Simulation summary

Rb₂Ag₂PdTe₃ (P2₁/m, monoclinic) by r²SCAN+rVV10 => G 9 GPa, modulus of elasticity 26 GPa
Pd₆Cu₄Au₆B (Im3̄m, cubic) by r²SCAN => G 42 GPa, modulus of elasticity 116 GPa
ScHf5Pd16Si7 (P4/mmm) by r²SCAN => G 75 GPa, modulus of elasticity 198 GPa
Heusler LiNi2Ge (Fm-3m) by r²SCAN => G 46 GPa, modulus of elasticity 124 GPa
B2O3 (I4/mcm) by r²SCAN => G 23 GPa, modulus of elasticity 54 GPa [observed: B2O3 (amorphous): shear modulus 6.4 GPa (solid-like (unrelaxed) modulus of the glass), Young's modulus 17.4 GPa (293 K)]
Sc2ZnTe (Cmcm) by r²SCAN => G 32 GPa, modulus of elasticity 82 GPa
Ti2OsO6 (Pmma) by r²SCAN => G 105 GPa, modulus of elasticity 275 GPa
Cu3VSe4 (P-43m) by r²SCAN => G 24 GPa, modulus of elasticity 59 GPa